Calculated properties

szomolnokite (FeSO4·H2O) (C2/c) | PBE0 | calculated band gap 5.16 eV
tiemannite (mercury selenide) | revTPSS | longitudinal speed of sound 2.84 km/s | transverse speed of sound 1.29 km/s | Debye temperature 137 K [measured: Debye temperature 152 K (zinc blende, from elastic constants)]